a shorted capacitor of wurtzite Al0.67Sc0.33N (0001) between Pt(111) electrodes, 8 cation planes thick, ordered alloy with zigzag chains of the rarer cation, fcc Pt strained to fit the film, single domain, with In in place of all the outermost cations at its top interface, polarized away from the top interface
functional: LDA on r2SCAN+rVV10 geometries
remark: not checked against measurements; an interface reacted
change in electron barrier height at the top interface relative to the stoichiometric interface: 0.54 eV

β-Ga2O3, Ta_Ga defect, Ga site with O coordination number 6 and average bond distance 2.00 Å, supercell moment 0 μB for charge +2, 1 μB for charge +1
functional: r²SCAN
remark: one charge would lose its carrier to a band; from an extrapolated curve; such values missed their lab check
Franck–Condon relaxation energy in charge state +1 after a vertical transition from charge state +2: 0.80 eV
Huang–Rhys factor S for relaxation in charge state +1 from the geometry of charge state +2: 18